Simulation summary

Q: What does DD-PBE0 on HSE06 geometries give for the (Sn_Hf–Sn_Hf) defect complex in monoclinic HfO2 (charge +1, spin 1/2, about C1 symmetry, nucleus: Sn with 7 O at 2.03 to 2.36 Å, part of the defect, 2.17 Å from the atom with the most spin)?
A: The Voronoi spin population of the atom is -0.006 electrons.

Q: What does HSE06 give for the (Ga_As–S_As) defect complex in GaAs (charge 0, spin 1/2, about C1 symmetry, nucleus: Ga with 1 Ga at 2.37 Å and 3 As at 2.46 to 2.47 Å, 2.37 Å from the atom with the most spin) (remark: sensitive to the k-mesh)?
A: The Voronoi spin population of the atom is 0.002 electrons, the integrated s spin density inside the atomic PAW sphere is -0.004 electrons, the integrated p spin density inside the atomic PAW sphere is -0.004 electrons and the atomic d spin population ρd (PAW sphere) is 0.005 electrons.

Q: What does r²SCAN on HSE06 geometries give for Ti on Zr's site next to a vacancy of O in monoclinic ZrO2 (P21/c) (charge 0, spin 1, on the O site with 3 Zr at a mean 2.09 Å, about C1 symmetry, nucleus: Zr with 6 O at 2.03 to 2.26 Å, 3.39 Å from the atom with the most spin)?
A: The Voronoi spin population of the atom is 0.190 electrons.

Q: What does HSE06 give for Au_Ge in Ge (at the measured lattice, charge -2, spin 1/2, about Cs symmetry, nucleus: Ge with 3 Ge at 2.43 to 2.46 Å and 1 Au at 2.45 Å, with the most spin) (remark: sensitive to the k-mesh)?
A: The Voronoi spin population of the atom is 0.200 electrons, the integrated s spin density inside the atomic PAW sphere is 0.027 electrons and the integrated p spin density inside the atomic PAW sphere is 0.097 electrons.

Task: estimate the DD-PBE0 on HSE06 geometries result for the (P_Si–Y_Zr) defect complex in ZrSiO4 (I4_1/amd, No. 141) (charge +1, spin 1/2, about Cs symmetry, nucleus: P with 4 O at 1.53 to 1.54 Å, part of the defect, 5.29 Å from the atom with the most spin).
Answer: Voronoi spin population of the atom 0.000 electrons

Q: What does r²SCAN on HSE06 geometries give for Cr_Sn in tetragonal rutile SnO2 (charge +1, spin 1/2, about D2h symmetry, nucleus: Sn with 6 O at 2.05 to 2.15 Å, 3.69 Å from the atom with the most spin, mean of 4 alike) (remark: the ground state is unsure)?
A: The Voronoi spin population of the atom is 0.001 electrons.

Q: What does PBEsol on HSE06 geometries give for Pd_Si in 4H-SiC (4H polytype, charge -1, spin 3/2, on the hexagonal site of Si, about C3v symmetry, nucleus: Si with 4 C at 1.83 to 1.90 Å, 3.09 Å from the atom with the most spin, mean of 6 alike)?
A: The Voronoi spin population of the atom is 0.029 electrons.

Q: What does DD-PBE0 on HSE06 geometries give for Ni_Si in zinc-blende Si0.5Ge0.5 (an ordered alloy, charge -2, spin 1, about C3v symmetry, nucleus: Si with 4 Ge at 2.37 to 2.41 Å, 3.84 Å from the atom with the most spin, mean of 3 alike)?
A: The Voronoi spin population of the atom is 0.018 electrons.

Q: What does DD-PBE0 on HSE06 geometries give for the (Zn_Si–Cr_i) defect complex in Si (charge -1, spin 5/2, about C3v symmetry, nucleus: Si with 4 Si at 2.36 Å, 4.53 Å from the atom with the most spin, mean of 3 alike)?
A: The Voronoi spin population of the atom is 0.010 electrons.

Task: estimate the r²SCAN on HSE06 geometries result for the (Ga_Al–V_O) defect complex in corundum (Al2O3) (charge +1, spin 1/2, about C1 symmetry, nucleus: O with 3 Al at 1.86 to 1.97 Å and 1 Ga at 1.90 Å, 1.9 Å from the atom with the most spin) (remark: this charge is never the stable one).
Answer: Voronoi spin population of the atom 0.037 electrons

Task: estimate the HSE06 result for Co_La in hexagonal La2O3 (charge +1, spin 5/2, about C3v symmetry, nucleus: Co with 4 O at 1.79 to 1.84 Å, part of the defect and with the most spin).
Answer: Voronoi spin population of the atom 3.239 electrons, integrated s spin density inside the atomic PAW sphere -0.009 electrons, integrated p spin density inside the atomic PAW sphere 0.069 electrons and atomic d spin population ρd (PAW sphere) 3.129 electrons

Task: estimate the HSE06 result for Y_Zr in ordered Hf0.5Zr0.5O2 (Pc, No. 7) (polar orthorhombic phase, Hf and Zr in alternate (001) planes, charge 0, spin 1/2, about C1 symmetry, nucleus: Hf with 7 O at 2.05 to 2.21 Å, 2.16 Å from the atom with the most spin) (remark: a lower, rearranged state exists).
Answer: Voronoi spin population of the atom -0.018 electrons, integrated s spin density inside the atomic PAW sphere -0.001 electrons, integrated p spin density inside the atomic PAW sphere -0.001 electrons and atomic d spin population ρd (PAW sphere) -0.018 electrons

Task: estimate the r²SCAN on HSE06 geometries result for the (Hf_Y–O_i) defect complex in C-type Y2O3 (charge 0, spin 1/2, on the Y site with 6 O at a mean 2.28 Å, about C1 symmetry, nucleus: Hf with 7 O at 2.11 to 2.23 Å, part of the defect, 2.11 Å from the atom with the most spin) (remark: this charge is never the stable one).
Answer: Voronoi spin population of the atom -0.014 electrons

Q: What does r²SCAN on HSE06 geometries give for Mn_Ga in GaP (charge 0, spin 2, about C3v symmetry, nucleus: P with 3 Ga at 2.35 to 2.37 Å and 1 Mn at 2.42 Å, 2.42 Å from the atom with the most spin)?
A: The Voronoi spin population of the atom is -0.126 electrons.

Task: estimate the r²SCAN on HSE06 geometries result for B on Mg's site next to Ti on Mg's site in MgO (Fm-3m) (charge +2, spin 1/2, about C1 symmetry, nucleus: Ti with 6 O at 1.97 to 2.15 Å, part of the defect and with the most spin).
Answer: Voronoi spin population of the atom 0.884 electrons

Q: What does HSE06 give for the (Sc_Al–N_i) defect complex in AlN (charge 0, spin 1/2, about Cs symmetry, nucleus: Sc with 6 N at 2.03 to 2.78 Å, part of the defect, 2.08 Å from the atom with the most spin)?
A: The Voronoi spin population of the atom is -0.011 electrons, the integrated s spin density inside the atomic PAW sphere is -0.001 electrons, the integrated p spin density inside the atomic PAW sphere is -0.002 electrons and the atomic d spin population ρd (PAW sphere) is -0.012 electrons.

Q: What does r²SCAN on HSE06 geometries give for the (Hf_Si–O_i) defect complex in α-quartz SiO2 (charge +2, spin 1, about C1 symmetry, nucleus: Si with 4 O at 1.56 to 1.90 Å, 2.73 Å from the atom with the most spin)?
A: The Voronoi spin population of the atom is 0.023 electrons.